DFT results

| crystal | symmetry | theory | result |
|---|---|---|---|
| Ag<sub>6</sub>AuSc<sub>4</sub>Zn | #107 | r2SCAN | mass density 8.239 g cm⁻³; average nearest-neighbor distance ⟨d<sub>NN</sub>⟩ 2.860 Å; a-axis lattice constant 4.968 Å; c-axis length 17.79 Å; ⟨d<sub>NN</sub>⟩ (Zn site, 10-fold coordination) 2.897 Å |
| CoPd<sub>3</sub>PtRu<sub>5</sub> | #25 | PBEsol | net magnetization 0.18 μB/atom |